Calculated properties

gas-phase dissociation AlMe2(OSiMe3)⁺ → AlMe(OSiMe3) + CH3⁺ | ωB97M-V//ωB97X-D3(BJ) (remark: not checked against measurements) | 0 K dissociation energy: 4.42 eV
loss of neutral OH from CoF(OH)⁻ to form CoF⁻ in the gas phase | ωB97M-V//ωB97X-D3(BJ) (remark: not checked against measurements) | 0 K dissociation energy: 4.41 eV
O⁻ + Ru(OH)2 dissociation channel of isolated RuO(OH)2⁻ | ωB97M-V//ωB97X-D3(BJ) (remark: not checked against measurements) | 0 K dissociation energy: 5.15 eV
gas-phase dissociation SiI(OMe)⁺ → Si(OMe) + I⁺ | ωB97M-V//ωB97X-D3(BJ) (remark: not checked against measurements) | 0 K dissociation energy: 4.74 eV
TaO2⁺ → O⁺ + TaO in the gas phase | ωB97M-V//ωB97X-D3(BJ) (remark: not checked against measurements) | 0 K dissociation energy: 11.70 eV
the gas-phase dissociation GeF4(NHMe2)⁻ (in loosely held pieces) → GeF3(NHMe2)⁻ (as loosely held pieces) + F | ωB97M-V//ωB97X-D3(BJ) (remark: not checked against measurements) | 0 K dissociation energy: 2.83 eV
gas-phase dissociation InH2(NHMe)⁺ → InH2 + NHMe⁺ (rearranged) | ωB97M-V//ωB97X-D3(BJ) (remark: not checked against measurements) | 0 K dissociation energy: 1.07 eV
dissociation of BeCl2⁻ into BeCl⁻ and Cl in the gas phase | ωB97M-V//ωB97X-D3(BJ) (remark: not checked against measurements) | 0 K dissociation energy: 4.60 eV
gas-phase dissociation ZnCl2(PMe3)⁺ (in loosely held pieces) → ZnCl2⁺ + PMe3 | ωB97M-V//ωB97X-D3(BJ) (remark: not checked against measurements) | 0 K dissociation energy: 4.23 eV
dissociation of SiH2FI⁻ into SiH2F⁻ and I in the gas phase | ωB97M-V//ωB97X-D3(BJ) (remark: not checked against measurements) | 0 K dissociation energy: 2.14 eV
Mo(CO)(NH3)⁺ → Mo(CO)⁺ + NH3 (gas phase) | ωB97M-V//ωB97X-D3(BJ) (remark: not checked against measurements) | 0 K dissociation energy: 1.99 eV
gas-phase dissociation ZnEt(iPr)⁺ → ZnEt + iPr⁺ | ωB97M-V//ωB97X-D3(BJ) (remark: not checked against measurements) | 0 K dissociation energy: 1.97 eV
gas-phase dissociation GaH2(OEt)⁻ → GaH(OEt)⁻ + H | ωB97M-V//ωB97X-D3(BJ) (remark: not checked against measurements) | 0 K dissociation energy: 2.02 eV
dissociation of SO2F2⁻ into SO2F⁻ and F in the gas phase | ωB97M-V//ωB97X-D3(BJ) (remark: not checked against measurements) | 0 K dissociation energy: 1.86 eV
gas-phase dissociation ZrCpMe3⁺ → ZrMe3⁺ + Cp | ωB97M-V//ωB97X-D3(BJ) (remark: not checked against measurements) | 0 K dissociation energy: 2.57 eV
gas-phase dissociation Ru(allyl)2(cod)⁻ (rearranged) → Ru(allyl)(cod) + allyl⁻, cod: 1,5-cyclooctadiene | ωB97M-V//ωB97X-D3(BJ) (remark: not checked against measurements; the ion is at best metastable) | 0 K dissociation energy: 1.93 eV
the gas-phase dissociation SnCl3(StBu)⁺ → SnCl3⁺ + StBu | ωB97M-V//ωB97X-D3(BJ) (remark: not checked against measurements) | 0 K dissociation energy: 2.42 eV
gas-phase reaction Pb(OH)4⁻ → Pb(OH)3 + OH⁻ | ωB97M-V//ωB97X-D3(BJ) (remark: not checked against measurements) | 0 K dissociation energy: 3.00 eV
the gas-phase dissociation CrI2⁻ → CrI + I⁻ | ωB97M-V//ωB97X-D3(BJ) (remark: not checked against measurements) | 0 K dissociation energy: 2.44 eV
CCl2Br⁺ → Br⁺ + CCl2 in the gas phase | ωB97M-V//ωB97X-D3(BJ) (remark: not checked against measurements) | 0 K dissociation energy: 5.92 eV
Cl⁻ + HfCl(NH2)2 dissociation channel of isolated HfCl2(NH2)2⁻ | ωB97M-V//ωB97X-D3(BJ) (remark: not checked against measurements) | 0 K dissociation energy: 2.02 eV
gas-phase dissociation SiCl2(NMe3)⁺ → SiCl2 + NMe3⁺ | ωB97M-V//ωB97X-D3(BJ) (remark: not checked against measurements) | 0 K dissociation energy: 1.46 eV
Br loss from SF2Br⁺ to give SF2⁺ in the gas phase | ωB97M-V//ωB97X-D3(BJ) (remark: not checked against measurements) | 0 K dissociation energy: 2.45 eV
the gas-phase dissociation AsH(NH2)⁺ → As(NH2)⁺ + H | ωB97M-V//ωB97X-D3(BJ) (remark: not checked against measurements) | 0 K dissociation energy: 2.98 eV